DFT results

- Y₂AgZn₄Al₃ (space group P-4m2, tetragonal): r2SCAN (remark: metallic, and in good metals electrons carry most of the heat) B/G 2.08, longitudinal acoustic velocity 4.98 km s⁻¹, transverse wave speed cT 2.70 km s⁻¹, mean sound speed 3.01 km s⁻¹, characteristic Debye temperature Θ 339 K, κph,min 0.82 W m-1 K-1
- SrLa₂Sn₂ (space group P4/mbm, tetragonal): r2SCAN (remark: metallic, and in good metals electrons carry most of the heat) B/G 1.50, longitudinal acoustic velocity 3.92 km s⁻¹, transverse wave speed cT 2.33 km s⁻¹, mean sound speed 2.58 km s⁻¹, characteristic Debye temperature Θ 236 K, κph,min 0.45 W m-1 K-1
- Ca₂Mn₂O₅ (space group Pbam, orthorhombic): r²SCAN+U B/G 1.68, longitudinal acoustic velocity 7.10 km s⁻¹, transverse wave speed cT 4.09 km s⁻¹, mean sound speed 4.54 km s⁻¹, characteristic Debye temperature Θ 600 K, κph,min 1.7 W m-1 K-1
- Ca₂BiPdO₆ (space group P2₁/c, monoclinic): r2SCAN (remark: metallic, and in good metals electrons carry most of the heat) B/G 2.41, longitudinal acoustic velocity 5.95 km s⁻¹, transverse wave speed cT 3.07 km s⁻¹, mean sound speed 3.44 km s⁻¹, characteristic Debye temperature Θ 438 K, κph,min 1.2 W m-1 K-1
- Y3Pd2Sn4 (space group C2/m): r2SCAN (remark: metallic, and in good metals electrons carry most of the heat) B/G 2.23, longitudinal acoustic velocity 3.96 km s⁻¹, transverse wave speed cT 2.10 km s⁻¹, mean sound speed 2.35 km s⁻¹, characteristic Debye temperature Θ 242 K, κph,min 0.55 W m-1 K-1
- La₂FeZn₂Ge₄ (space group I4/mmm, tetragonal): r2SCAN (remark: metallic, and in good metals electrons carry most of the heat) B/G 1.85, longitudinal acoustic velocity 4.39 km s⁻¹, transverse wave speed cT 2.46 km s⁻¹, mean sound speed 2.74 km s⁻¹, characteristic Debye temperature Θ 301 K, κph,min 0.71 W m-1 K-1
- BaSrMgSb2 (space group Cmc21): r²SCAN+rVV10 B/G 1.60, longitudinal acoustic velocity 3.64 km s⁻¹, transverse wave speed cT 2.13 km s⁻¹, mean sound speed 2.36 km s⁻¹, characteristic Debye temperature Θ 214 K, κph,min 0.41 W m-1 K-1
- Ti₂VMo₅ (space group I4/mmm, tetragonal): r2SCAN (remark: metallic, and in good metals electrons carry most of the heat) B/G 5.28, longitudinal acoustic velocity 5.65 km s⁻¹, transverse wave speed cT 2.20 km s⁻¹, mean sound speed 2.49 km s⁻¹, characteristic Debye temperature Θ 299 K, κph,min 0.91 W m-1 K-1